Ti2Mo3 (R-3m), (11-20) surface, 8.8 Å film by DFT (r2SCAN) → computed band-gap energy 0.00 eV
NaLaS2O8 (P-1), Eu substituting for La, 1 in 4 by DFT (PBEsol) → unit cell dimension a 6.394 angstrom, unit cell dimension b 6.708 angstrom, cell length c 7.069 angstrom, average distance from the dopant site to its 10 nearest neighbors 2.543 angstrom, ΔV/V (per-atom volumes) -1.114 %
tetragonal U2Ir2Sn (P4/mbm), (100) surface plane, t_film = 11.4 Å by rVV10 → electronic DOS in a window of about ±0.2 eV centered on the Fermi energy 1.982 states/eV per atom, near-EF spin polarization 63.30 %, largest local magnetic moment (spin contribution) 2.135 Bohr magnetons
monoclinic Au6In3Sb2 (P2_1/c), (010) surface plane, t_film = 11.3 Å by DFT-LDA → E_vac − EF 4.52 eV
orthorhombic InGa2As2Sb (Imm2), (100) surface plane, t_film = 6.3 Å by HSE03 → ionization potential 5.04 eV
trigonal Pd3AgCu2 (P-3m1), neutral Pd vacancy (next to 3 Ag, 3 Cu and 6 Pd), 54-atom supercell, referenced to the pure elements by PET-MAD-S 1.6 (machine-learned potential) → energy of formation 1.53 eV
orthorhombic PdIn2 (Fddd) by DFT (r2SCAN) → electronic DOS in a window of about ±0.4 eV centered on the Fermi energy 0.337 states/eV per atom
hexagonal Hf3Mn3GaSb2 (P-62m) by DFT (PBEsol) → density ρ 10.28 g cm⁻³, nearest-neighbor distance averaged over all atoms 2.690 angstrom, unit cell dimension a 7.609 angstrom, cell length c 3.266 angstrom, average distance between Mn and its 11 nearest neighbours 2.981 angstrom
trigonal Hf6NO (P-31c) by MACE-MPA-0 (machine-learned potential) → E_f -1.22 eV/atom
Ti3Mn8Al (P3m1), neutral Ti vacancy (next to 1 Al, 12 Mn and 3 Ti), 36-atom cell by MS-B86bl → electronic DOS in a window of about ±0.4 eV centered on the Fermi energy 1.038 states/eV per atom
In6P5As (C2) by r2SCAN+D3(BJ)-ATM → conduction-band effective mass 0.07 m₀
tetragonal Ta8Sn (I4/mmm), (100) surface plane, t_film = 9.8 Å by hybrid DFT (HSE06) (remark: doubtful: it includes the strain energy of another functional's geometry) → specific surface energy 3.18 J/m²